DFT results

Bi replacing Sn (Bi_Sn) in ordered Si0.5Ge0.25Sn0.25 (P-4m2, tetragonal) (under +2% of biaxial strain in the (001) plane, 1 in 8) was studied in r²SCAN, where its calculated largest eigenvalue gap in the neighborhood of the Fermi level equals 0.328 eV and its calculated HOMO-LUMO energy gap ΔEHL equals 0.000 eV. In experiments on SnS2 (P-3m1), the ionisation energy is 6.54 eV. Within PBE+D3(BJ), a 2D sheet of 4H-SnS2 (P63mc, hexagonal) (4 layers) (remark: doubtful) is found to have an ionisation energy of 6.60 eV. Within PBEsol, Al2In2Se5S (C2, monoclinic) is found to have a V/N of 22.2 Å3/atom. NiIrCoRuSi8 (P2/m, monoclinic) was studied in PBEsol, where its average DOS within approximately ±0.4 eV of the Fermi level equals 0.357 states/eV per atom. The neutral Pb vacancy (V_Pb) (site 2 of 2) in SnPb4Te5 (C2/m, monoclinic) (30-atom cell) was studied in PBEsol, where its average outward displacement of the defect's nearest neighbors equals 0.002 Å and its maximum displacement of a host atom from its unrelaxed position equals 0.176 Å. Within r²SCAN, wurtzite CdS(10-10) (P63mc, hexagonal) (7.1 Å film) is found to have an avg. NN distance rNN of 2.469 Å, a film thickness t from the outermost nuclear positions of 5.303 Å and a shortest interatomic distance of 2.430 Å. Ag2CsCl2I (P21/m, monoclinic) was studied in PET-OMat-S (machine-learned potential), where its V/N equals 36.1 Å3/atom. Ga3In3S2Se4 (Cm, monoclinic) was studied in SevenNet-l3i5+D3(BJ) (machine-learned potential), where its K0 equals 29 GPa.